First-principles data

HSE06 run on HfZrO4 (Pc), Fe on Hf's site, polar orthorhombic phase, Hf and Zr in alternate (001) planes, charge +1, spin 5/2, about C1 symmetry, nucleus: Hf with 7 O at 2.02 to 2.29 Å, 4.07 Å from the atom with the most spin (remark: a lower, rearranged state exists) finished: spin-up minus spin-down electron count in the atom's Voronoi cell = -0.011 electrons, atomic p spin population ρp (PAW sphere) = -0.001 electrons, integrated d spin density inside the atomic PAW sphere = -0.010 electrons
r²SCAN run on wurtzite GaN, complex formed by a Be interstitial defect and an As-on-N substitution, charge +2, atom: Ga with 3 N at 1.89 to 2.02 Å, 1 As at 2.26 Å and 1 Be at 2.58 Å, 2.3 Å from the defect finished: ground-state q_Bader(Ga) = 1.39 e, Bader charge difference Δq of Ga (defective minus pristine crystal) = -0.22 e
PBEsol ΔSCF on r2SCAN+rVV10 geometries run on GaAs(110) (clean surface), F atom (in F3S, which has no bond to the surface; bonded to S; F-S 1.57 Å; one of 2 alike) of reacted SF6 (split into F3S (with no bond to the surface) and 3 × F (on Ga)), 0.74 nm⁻² coverage (remark: not checked against measurements; other products may be lower; less sure, as electrons probably drifted into a level that the hole pulls down) finished: F 1s binding energy shift relative to F bonded to S in gas-phase SF6 = -1.90 eV
r2SCAN+rVV10 run on clean (001) surface of WO3 in the monoclinic phase, band of the symmetric Hf-Cl stretch of Cl bonded to Hf (one mode per cell) at the reacting site after the step HfCl4 → HfCl3* + Cl*, cell area 1.1 nm² (remark: the product may have lower forms) finished: avg. bond length (stretching bonds) = 2.301 Å, longitudinal Cartesian force constant between the bonded atoms = 16.0 eV/Å²
r2SCAN+rVV10 run on α-Al2O3(0001) (hydroxylated, bridging OH: 15.3 nm⁻²), band of the O-H stretch of hydrogen-bonded OH bonded to two Al and Ru (one mode per cell) at the reacting site after the step Ru(dmbd)(CO)3 → Ru(dmbd)(CO)2* + CO (dmbd = 2,3-dimethylbutadiene), cell area 1.4 nm² (remark: not checked against measurements; the product may have lower forms) finished: IR band intensity per simulation cell (electric field along the surface normal) = 18 km/mol
r²SCAN run on diamond-cubic Ge (Fd-3m), vacancy of Ge next to interstitial F, in its lowest form at each charge (remark: the spin is unsure) finished: E(0/-) - E_VBM = 0.14 eV, pressure coefficient of the (0/-1) transition level relative to the valence band maximum = 7 meV/GPa, pressure coefficient of the depth of the (0/-1) charge transition level below the conduction band edge = 39 meV/GPa
r2SCAN on r2SCAN+rVV10 geometries run on ZrO2(-111) (monoclinic, clean surface), C atom (bonded to 2 C and 2 Co) of intact adsorbed dicobalt hexacarbonyl tert-butylacetylene, 0.75 nm⁻² coverage (remark: at best metastable, as a reacted form is lower) finished: ground-state partial charge on C from Bader analysis = -0.34 e
HSE06 run on Mg on Ga's site near the interface of amorphous Al2O3 on amorphous InGaZnO4, 0.2 Å into the amorphous InGaZnO4 from interface 2, at a site bonded to 5 O (remark: one site in one model) finished: net spin moment, q = 0 = 1 Bohr magnetons, distance from the Mg atom to its nearest bonded neighbor, O, in the 0 charge state = 1.960 Å, IAO partial charge on Mg (charge state 0) = 1.68 e, Hirshfeld spin moment of the O atom carrying the most spin, charge state 0 = 0.52 Bohr magnetons
LC-ωPBE-D3(BJ)/SMD//B3LYP-D4 run on the aqueous cleavage of the Hf-N bond of HfF3-NHHf(OH)3 (a cluster model of the oxidised surface of a nitride of Hf) by HF2⁻, 3 further explicit waters, etchant at 1 mol/L, a path on which the metal first binds the new group (remark: this method missed its lab check; includes the metal's uptake of water; the metal may hold too few waters; forms with a further bridge, which can be much lower, were left out) finished: ΔG of the product complex vs. separated reactants (25 °C) = -332.7 kJ mol⁻¹
optB88-vdW//rev-vdW-DF2 run on Al(acac)(CH3)2 adsorbed on Ni2Al3(10-11) with Al termination, acac: acetylacetonate (remark: the same calculation in rev-vdW-DF2 missed its lab check) finished: Ead (negative = bound) = -2.87 eV, ΔEf [Al(s), CH4(g), H2O(g), H2(g) reference] = 1.44 eV
optB88-vdW on rev-vdW-DF2 geometries run on clean Ti(0001), ordered monolayer of the amine C10H6F17N (R-NH2 → RNH2*, R = 1H,1H,2H,2H-perfluorodecyl) (remark: this kind of calculation missed its lab check; r2SCAN+rVV10's magnetism here may be an artefact; at one density or more, without spin, though the layer may be magnetic) finished: SAM packing density with the lowest energy per adsorbate (2.25 vs 2.69 vs 3.37) = 2.69 molecules/nm²
r2SCAN + harmonic transition-state theory run on CoSi (P213), interstitial H diffusion, tunneling neglected, 1 bar H2, assuming a dilute solution and no compound formation (remark: not checked against measurements; one hop wasn't confirmed by a DFT saddle, so a barrier may be higher) finished: log10 P (permeability in atoms/m/s, T = 100 °C) = -6.2, log10 P (permeability in atoms/m/s, T = 400 °C) = 5.2, log10 P (permeability in atoms/m/s, T = 800 °C) = 10.5
LAK on r2SCAN geometries run on amorphous GaZnO_x (Ga/Zn = 5/1), Ga atom (bonded to 4 O; 3.36 Å from the defect) at an O vacancy with one H 2.4 Å away (charge -1; as H on metal; the missing O was bonded to 3 Ga; the metals nearest to the vacant site are Ga at 1.5 Å, Ga at 1.7 Å, Ga at 2.1 Å, Ga at 3.1 Å and Zn at 3.4 Å) (remark: such values missed their lab check; a learned potential made the glass; metals trap two of the electrons) finished: ⁷¹Ga quadrupolar coupling constant C_Q = 7.4 MHz
r2SCAN molecular dynamics run on initially bare MgO(100), with O replaced by 2 Cl at 5.7 per nm², recoil ejection of Mg from the surface, 11.52 eV primary knock-on atom Mg, 1.42 Å deeper than the outermost atom, 6 Mg–Cl bonds to the slab, directed along the normal toward vacuum, 1.41 nm² cell, 0 K, one simulation finished: Mg height change z(5.68 fs) − z(0) = 0.54 Å, Mg height change z(11.53 fs) − z(0) = 1.08 Å, Mg height change z(16.58 fs) − z(0) = 1.52 Å, Mg height change z(22.86 fs) − z(0) = 2.06 Å, Mg height change z(29.65 fs) − z(0) = 2.58 Å, Mg height change z(36.03 fs) − z(0) = 3.02 Å
r²SCAN run on cubic La2O3 (Ia-3), Ta interstitial defect finished: Bader charge on Ta for defect charge state q = +5 = 2.89 e, Bader charge on Ta for defect charge state q = +4 = 2.57 e, Bader charge on Ta for defect charge state q = +3 = 2.20 e, Bader charge on Ta for defect charge state q = +2 = 1.65 e, Bader charge on Ta for defect charge state q = +1 = 1.36 e, Bader charge on Ta for defect charge state q = 0 = 1.15 e
transition-state theory on PBEsol with r2SCAN+rVV10's prefactor run on adsorbed Pt monomer on compressively strained Cu(110) (3%, biaxial) (remark: not checked against measurements; the adatom is metastable, as it's lower once it enters or rearranges the surface) finished: single-path hopping rate in the second most favourable direction at 25 °C = 3.8e-23 s⁻¹, single-path hopping rate in the second most favourable direction at 100 °C = 3.8e-16 s⁻¹, single-path hopping rate in the second most favourable direction at 250 °C = 3.6e-08 s⁻¹, single-path hopping rate in the second most favourable direction at 400 °C = 0.00095 s⁻¹
r2SCAN ΔSCF on r2SCAN+rVV10 geometries run on Si0.5Ge0.5(100)-(2×1):H with one H per dimer atom, surface Si atom (bonded to Si and 2 Ge, and to Si of the adsorbate; 0.1 Å below the adsorbate-free surface's top heavy atom) beside the adsorbed product of the step Si-H* + SiCl4 → Si-SiCl3* + HCl, 0.82 nm⁻² coverage (remark: its lab check passed, but had no case like this; one random arrangement of the alloy; the product may have lower forms) finished: BE(Si 2p3/2) relative to E_vac of the surface prior to adsorption (single-line experimental calibration) = 104.08 eV, Si 2p3/2 core-level shift with respect to the substrate line = 0.13 eV, initial-state term of ΔEB(Si 2p3/2) relative to the substrate line = 0.03 eV, final-state contribution to the Si 2p3/2 core-level shift relative to the substrate peak = 0.10 eV
rev-vdW-DF2 run on SiH3I* on Co/Si-terminated CoSi2(110) finished: closest Si(ads)–Co(surf) contact = 2.21 Å, shortest bond between an Si atom of the adsorbate and an Si atom of the surface = 2.91 Å, closest H(ads)–Co(surf) contact = 1.57 Å, closest I(ads)–Co(surf) contact = 2.68 Å, closest I(ads)–Si(surf) contact = 2.83 Å, longest Si–H bond in the adsorbed species = 1.77 Å
r²SCAN run on an extra F atom in amorphous WSi2, mean over cells, at the most stable site (remark: a most stable site has a host atom moved to another place, and a lower one may have been missed; a learned potential made the glass) finished: first-shell coordination number of F = 1
r²SCAN run on amorphous 10:1:1 indium-gallium-zinc oxide, Zn atom (bonded to 4 O; to 5 O without the defect; 3.32 Å from the defect) at an O vacancy holding one H (charge +1; as H on metal; the missing O was bonded to 3 In and 1 Zn; nearest metals In at 2.2 Å, In at 2.3 Å, Zn at 2.7 Å, In at 2.7 Å and Zn at 3.6 Å) (remark: not checked against measurements; a learned potential made the glass; without the cell's charged background, about 0.2 eV higher per unit of positive charge; with the core hole its sign may differ) finished: Zn 1s BE shift (initial state only) vs. mean Zn BE of the defect-free film = -0.26 eV, Zn 1s binding energy shift in the initial-state approximation, relative to the same atom without the defect = 0.10 eV
r2SCAN-D4/SMD//B3LYP-D4 run on Si–Si oxidation by HO2⁻(aq) in silicon modeled as the SiH2(OH)-SiF3 cluster, explicit solvation by 3 extra waters, 1 molar etchant, oxidation in more than one elementary step (remark: this method missed its lab check; the change with temperature is unreliable; counts from a minimum that may not be reached) finished: log10 of the per-bond transition state theory rate in s⁻¹ at 80 °C in 1 M etchant = 6.2
ωB97M-V//r2SCAN+rVV10 with a CCSD(T) cluster correction run on amorphous SiO2 surface bearing 4.1 OH groups per nm², reaction O-H* + O-TiI3* → (O)2TiI2* + HI (later ligand exchange; following O-H* + TiI4 → O-TiI3* + HI; the grafted Ti is bonded to one O and one OH of the surface), 1.45 nm² surface cell (remark: not checked against measurements; one patch of a glass that a learned potential made) finished: E_rxn to fully separated products = 0.39 eV, reaction energy, final state = products on the surface before desorption = 0.13 eV, energy required to desorb the gaseous product = 0.25 eV
r²SCAN run on Co substituting for Mo at the coincidence interface of tetragonal MoSi2(110) with Si-terminated 3C-SiC(111), area per solute 0.71 nm², supercell with 4:9 surface cells, rotation angle 0.1°, in-plane strains in SiC of -2% and -2.3% (remark: not checked against measurements; an idealized interface, with no sites tried inside the SiC) finished: free-surface segregation energy (substitutional, bulk MoSi2 reference, solute on the MoSi2 fracture face, negative = binding) = -2.32 eV
r2SCAN+rVV10 run on TiN(100) surface, no adsorbates or surface termination groups, reaction InMe3 → InMe2* + Me* (dissociative adsorption), 1.16 nm² surface cell (remark: not checked against measurements) finished: adsorption energy of the reactant before it reacts (negative values mean binding) = -1.48 eV, reaction energy relative to the separated reactants = -0.95 eV, reaction energy ΔE, separated reactants → product, at the most favorable site found = -1.18 eV